[DFT-r2SCAN] InGaZnO4 (amorphous, low density, 5.53 g/cm³), O atom (bonded to 2 In and 1 Zn; 3.04 Å from the defect) (the higher in shift of 2 such) at an O vacancy holding one H (charge +1; as H on metal; the missing O was bonded to 3 In and 1 Zn; nearest metals In at 1.8 Å, In at 2.5 Å, In at 2.8 Å, In at 2.9 Å and Zn at 3.0 Å) (remark: not checked against measurements; a learned potential made the glass; without the cell's charged background, about 0.2 eV higher per unit of positive charge; with the core hole its sign may differ): initial-state O 1s core-level shift (CLS) from the mean O binding energy in the defect-free film = 0.23 eV, initial-state O 1s core-level binding energy shift relative to the same atom in the defect-free structure = 0.42 eV